Simulation summary

r²SCAN with spin–orbit coupling + Boltzmann transport run on LiRhGa2 (space group Fm-3m) (remark: the same calculation in r2SCAN missed its lab check) finished: phonon-limited resistivity at 295 K = 16.9 μΩ cm, phonon-limited resistivity at 373 K = 21.6 μΩ cm, phonon-limited resistivity at 673 K = 39.2 μΩ cm
rev-vdW-DF2 run on Mo(C2H5)F2 adsorbed on Mo(110) finished: net Bader charge on the adsorbate = -0.72 e, work function change on adsorption (one adsorbate per 1.12 nm²) = 0.39 eV, highest harmonic wavenumber of the adsorbate = 2995 cm-1
ωB97M-V//r²SCAN+rVV10 run on bare monoclinic HfO2(-111), reaction Hf(NMe2)4 → Hf(NMe2)3* + NMe2* (dissociative adsorption), 1.31 nm² cell (remark: not checked against measurements) finished: adsorption energy before reaction (negative if bound) = -4.24 eV, reaction energy (from the separated reactants to the product, at the best site found) = -4.45 eV
transition-state theory on HSE06-D3(BJ)//r²SCAN+rVV10 run on a-Al2O3 slab with 7.2 surface OH per nm², reaction SiMe2(C2H4CF3)(NMe2) → SiMe2(C2H4CF3)* + NMe2* (SiMe2(C2H4CF3)(NMe2) = (dimethylamino)dimethyl(3,3,3-trifluoropropyl)silane), 1.11 nm² supercell, gas pressure 10 Pa (remark: r2SCAN+rVV10 missed its lab check on sticking probabilities; crowded by its periodic images; one patch of a glass that a learned potential made; other bonds change too; the slab has a lower form; with estimated vibrations) finished: log10 of the rate constant of the reaction from the adsorbed state in s⁻¹ (250 °C) = -2.8
r²SCAN+rVV10 run on short-circuited Ag(001)/BaTiO3(001)/Ag(001) capacitor with a tetragonal P4mm film, single-domain slab of 16 cation layers, bottom plane TiO2, top plane BaO, fcc Ag constrained to the slab's in-plane lattice, abrupt contacts, initially downward polarization spontaneously reversed to upward (remark: not checked against measurements; carriers spilled into the film in r2SCAN+rVV10, so barriers and fields reflect a pinned band edge, not the interface) finished: out-of-plane zero-field polarization of the structure in the film's middle = 34.0 μC/cm², electric displacement field in the film's middle = 34.0 μC/cm²
ωB97M-V//ωB97X-D3(BJ) run on gas-phase fragmentation of YCl2I⁺ to I⁺ and neutral YCl2 (remark: not checked against measurements; includes a large, rough spin-orbit shift) finished: dissociation energy at 0 K = 4.66 eV
transition-state theory on HSE06-D3(BJ)//r²SCAN+rVV10 run on Si(110) surface with Cl termination, reaction H2(g) + Cl* → H* + HCl(g) (exchange with a surface group; the two bonds swap partners) at a surface Si atom, A = 1.25 nm² per surface cell (remark: not checked against measurements; a higher saddle may lie on the way; includes the strain of a crowded layer) finished: log10 of the rate of crossing the barrier in s⁻¹ (from the gas at 1 Torr, per free site, 400 °C) = -10.6, log10 of the rate of crossing the barrier in s⁻¹ (from the gas at 1 Torr, per free site, 600 °C) = -7.2, log10 of the rate of crossing the barrier in s⁻¹ (from the gas at 1 Torr, per free site, 800 °C) = -5.1, log10 of the rate of crossing the barrier in s⁻¹ (from the gas at 1 Torr, per free site, 1000 °C) = -3.6
r²SCAN-D4//ωB97X-D3(BJ) run on gaseous POCl, name: chlorooxophosphorus (remark: not checked against measurements) finished: vertical ionization energy = 11.02 eV, adiabatic ionization energy = 10.77 eV, vertical electron affinity = 1.12 eV, adiabatic electron affinity = 1.48 eV, anion vertical detachment energy = 1.70 eV
r²SCAN run on amorphous In-Ga mixed oxide with a molar In-to-Ga ratio of 1:1, In atom (neighbours O at 2.03, 2.07, 2.09, 2.16 and 2.25 Å; nearest metal In at 3.15 Å; 2.83 Å from the defect) at interstitial H (charge +1; as a hydroxyl; nearest metals In at 2.6 Å, Ga at 2.8 Å, In at 2.8 Å, Ga at 3.0 Å and Ga at 3.0 Å) (remark: not checked against measurements; a learned potential made the glass; without the cell's charged background, about 0.2 eV higher per unit of positive charge; with the core hole its sign may differ) finished: initial-state In 1s binding-energy shift (relative to its element's mean in the defect-free film) = 0.38 eV, initial-state In 1s binding-energy shift (relative to the same atom without the defect) = 0.46 eV
LDA run on TiO2 (anatase, 12 f.u.) with 4 of the Ti sites occupied by Al and 2 of the O sites vacant, lowest-energy configuration found, zero stress (remark: the same calculation in r2SCAN+rVV10 missed its lab check; these methods wrongly put other TiO2 phases below rutile) finished: energy relative to the rutile phase = -92.7 meV per formula unit
RPBE//rev-vdW-DF2 run on elementary step BH2OH* + * → BHOH* + H* on W(110) (remark: not checked against measurements) finished: reaction energy (each species adsorbed separately) = -0.28 eV
ωB97M-V/SMD//B3LYP-D4 with no outer waters and a literature proton hydration energy run on dissociation of aqueous [MoO2(C6H7O7)(OH)] into H⁺ and [MoO2(C6H6O7)(OH)]⁻, ligand, in any protonation state: citrate (remark: this method missed its lab check; the method's mean absolute error on like measurements is 4.1 log units) finished: pKa at 25 °C = -4.3, standard Gibbs energy of reaction at 25 °C = -24.3 kJ/mol